Simulation summary

## the aqueous cleavage of the W-O bond of WO2(OH)-OWO2OH (a cluster model of WO3) by water, no further explicit waters, etchant at 1 mol/L, hydrolysis
LC-ωPBE-D3(BJ)/SMD//B3LYP-D4 results
remark: this method missed its lab check; the metal has fewer neighbors than in many solids, so may react far more easily than its film; the metal may hold too few waters; ωB97M-V's barriers on metals are below measured ones; forms with a further bridge, which can be much lower, were left out
Gibbs free energy barrier at 25 °C (largest rise from the reactants or any preceding minimum): 27.8 kJ/mol
log10 k (Eyring, per bond, k in s⁻¹, 25 °C, pure water): 7.9

## splitting in aqueous solution, by the F⁻ anion with the NH$_4$⁺ cation, of the Si–N bond in the Si(NHSiH$_3$)$_2$(NH$_2$)-NH$_2$ cluster used to model silicon nitride, 3 further explicit waters, etchant at 1 mol/L, its parts already together, associative path
PBE0-D3(BJ)/SMD//B3LYP-D4 results
remark: this method missed its lab check; ωB97M-V's Si-N barriers are far below those from measured etch rates
Gibbs free energy barrier at 25 °C (largest rise from the reactants or any preceding minimum): 45.8 kJ/mol
log10 of the reaction rate per bond in 1/s from the Eyring equation at 25 °C with the preassociated etchant complex at 1 M: 4.8

## borosilicate glass B-O scission by H$_3$PO$_4$ (aqueous, cluster model B(OH)$_2$-OSi(OH)$_3$), 1 further explicit water, etchant at 1 mol/L, associative path
r2SCAN-D4/SMD//B3LYP-D4 results
remark: this method missed its lab check
Gibbs free energy barrier at 25 °C (largest rise from the reactants or any preceding minimum): 40.6 kJ/mol
log10 of the reaction rate per bond in 1/s from the Eyring equation at 25 °C with 1 M etchant: 5.7

## Si-Si scission by HF(aq) (Si model cluster: SiH(SiH$_3$)$_2$-SiH$_3$), 4 further explicit waters, etchant at 1 mol/L, associative path
DLPNO-CCSD(T)/CBS//B3LYP-D4 plus ωB97M-V/SMD solvation results
remark: this method missed its lab check
Gibbs free energy barrier at 25 °C (largest rise from the reactants or any preceding minimum): 135.9 kJ/mol
log10 of the reaction rate per bond in 1/s from the Eyring equation at 25 °C with 1 M etchant: -11.0